Calculated properties

formula, space group, system, functional, remark, mean electron effective mass [electron masses]
Mg2SnSiO6, R3, "+3% uniaxial strain along [0001], other dimensions held", DFT-LDA, -, 0.36
ordered Cd0.5Zn0.5Se, "P6_3mc, #186", (0001) in-plane biaxial strain of -1.5%, DFT (PBEsol), -, 0.07
CdZnTe2, R3m, -, DFT (PBE), -, 0.06
BaCaTi2O6, "Cmcm, #63", -, DFT (PBE), doubtful, 0.64
ordered Sn0.5Si0.5O2, "Cc, #9", +1.2% [010] uniaxial strain, r2SCAN meta-GGA, -, 0.53
MgZn7O8, Pm, "+1.6% uniaxial strain along [010], other dimensions held", r²SCAN+D3(BJ), -, 0.21
LuScSi2O7, C2, -, DFT (PBE), -, 2.22
ZrCl4, "P2/c, #13", -3% [100] uniaxial strain, PBE+D3(BJ), doubtful, 3.34
SiPCl, "P1, #1", -0.8% [001] uniaxial strain, r²SCAN+D3(BJ), doubtful, 0.85
SiSn, R3m, -3% biaxial strain in the (0001) plane, SCAN, doubtful, 0.24
HfZrCl4F4, P2, -, PBE+D3(BJ), doubtful, 7.89
ScNbO4, "Cmmm, #65", -, DFT (PBE), -, 0.88
Cd3Al2SnO8, "Cm, #8", -, DFT (PBEsol), -, 0.22
ZrSi3O8, Fmm2, "+3% biaxial strain in the (100) plane, other dimensions held", r2SCAN meta-GGA, -, 0.85
CsAgF2, "P4/mmm, #123", -, DFT (PBEsol), -, 0.42
rock-salt CaS, Fm-3m, +0.75% biaxial strain in the (001) plane, DFT (PBE), doubtful, 0.44
B2NP, "P3m1, #156", -, rev-vdW-DF2, -, 0.42
NaLiS2, P3m1, -0.75% biaxial strain in the (0001) plane, PBE+D3(BJ), doubtful: the differences between the cells may be largely numerical noise or rounding, 0.49
Ag2PbHfS4, "C2/m, #12", -, DFT (PBEsol), doubtful, 0.38
LaBi3O8, "Cm, #8", -, TPSS, -, 1.99
ordered CuCl0.25I0.75, "Cm, #8", -, GFN1-xTB (tight binding), -, 0.23
SeBr4, P212121, -, TASK, -, 1.04
LiCH3O3, "Pna2_1, #33", -, r²SCAN+rVV10, -, 2.89
Cd4Zn2Se3Te3, "Cm, #8", "under uniaxial strain of -3.6% in the [010] direction, other dimensions fixed", DFT (PBE), -, 0.06